crystal & space group & case & functional & density of states within about 0.2 eV of the Fermi level [states/eV per atom] \\
\hline
Co2Si & P63/mmc & - & GGA-PBEsol & 0.882 \\
CGeSi & Imma & - & GGA-PBEsol & 0.152 \\
TiSnTe4 & P-3m1 & at a pressure of 4.5 GPa & r2SCAN+rVV10 & 0.367 \\
CdB4Ge & Pmmm & - & rSCAN & 0.230 \\